First-principles data

r²SCAN with a full core hole predicts that a hydroxyl's O at interstitial H (charge +1) in amorphous GaZnO_x (Ga/Zn = 1/2) (remark: such values missed their lab check; a learned potential made the glass; most sites include a lasting rearrangement of the glass) has a shift of the centroid of the O K-edge absorption (relative to the same atom without the defect, mean over 27 sites) of 0.83 eV, a shift of the centroid of the O K-edge absorption (relative to the same atom without the defect, lowest of 27 sites) of 0.29 eV, a shift of the centroid of the O K-edge absorption (relative to the same atom without the defect, highest of 27 sites) of 1.20 eV, a scatter (1σ) of the shift of the centroid of the O K-edge absorption (over 27 sites) of 0.22 eV, a shift of the centroid of the O K-edge absorption (relative to the same atom without the defect, mean over the 7 sites where it's bonded to 1 Ga and 1 Zn) of 0.86 eV and a shift of the centroid of the O K-edge absorption (relative to the same atom without the defect, mean over the 6 sites where it's bonded to 1 Ga and 2 Zn) of 0.84 eV.